Computed values

HSE06 on r²SCAN geometries gives an In atom (bonded to 5 O at 2.03 to 2.17 Å) in low-density a-InGaZnO<sub>4</sub> (ρ = 5.53 g/cm³) (defect-free, quenched sample 4) (remark: such values missed their lab check, which had only other elements; a learned potential made the glass; the sign means little, as η is near 1) a quadrupole coupling C_Q of ¹¹⁵In of 220 MHz.